Simulation summary

AgGaSeS [Cc], (010) surface | r2SCAN | valence band maximum below the vacuum level 6.00 eV
BeMgS2 [I-42d, No. 122] | HSE06 | lattice thermal conductivity (LTC) along the highest-LTC direction, HSE06-BTE, 300 K 26.05 W/m·K
V5C2 [C2/m, No. 12] | r2SCAN, from the optical spectrum | free-carrier plasma energy 2.13 eV
Sc2CaO4 [Fd-3m, No. 227] | HSE06 | lattice thermal conductivity (LTC) along the highest-LTC direction, HSE06-BTE, 300 K 14.18 W/m·K
La11Ni4Zn9 [Cmmm] | r2SCAN+rVV10 | modulus of rigidity (G) 23 GPa | Young's modulus (Y) 60 GPa
NdPrSb4 [C2/m, No. 12] | r2SCAN | plasma frequency anisotropy ωp,mid/ωp,max along the principal axes 0.76 | solar absorptance of a flat surface 46 % | visible light transmittance of a film 10 nm thick 36 % | localized surface plasmon resonance quality factor −ε1/ε2 at 633 nm 0.00 | R(633 nm) 46 % | reflectance difference between polarizations at 633 nm 11 points
Ru3Mn [P63/mmc, No. 194] | r2SCAN+DMFT at 600 K with a fixed double counting, paramagnetic, with an assumed rate for phonons (remark: with mostly assumed scattering) | DMFT resistivity at 600 K 16 uOhm cm | S (DMFT, 600 K) -12 μV/K
ZnCd3S4 [P-43m, No. 215] | HSEsol | electronic contribution to the dielectric constant 5.31 | frequency of the softest optical mode at the Brillouin-zone center 58 1/cm | maximum zone-center phonon frequency with LO-TO splitting 318 1/cm
CuAsO4 [Cmcm] | r2SCAN | mean atomic volume 10.9 Å³ per atom
In3BiS6 [P21/m, No. 11] | HSE06 | calculated band gap Eg 2.66 eV
SrTeO4 [Pbcn, No. 60] | r2SCANh | total magnetic moment per atom 0.00 μB per atom
ZrO2 [P42/nmc] | r2SCAN | lattice thermal conductivity along the a axis at 300 K from the Boltzmann transport equation with r2SCAN 5.49 W/m·K | κL along b at 300 K (r2SCAN, phonon BTE) 5.49 W/m·K | lattice thermal conductivity along the c axis at 300 K (BTE, r2SCAN) 3.93 W/m·K | phonon mean free path at 50% cumulative lattice thermal conductivity at 300 K (BTE, r2SCAN) 2.6 nm | average LTC at 300 K excluding isotope scattering, from r2SCAN Boltzmann transport calculations 4.99 W/m·K | four-phonon scattering fraction for heat-carrying modes at 300 K from the Boltzmann transport equation with r2SCAN 11.4 %; vs experiment: thermal conductivity = 3 W/(m K) (tetragonal (Y-TZP), ceramic, yttria-stabilised)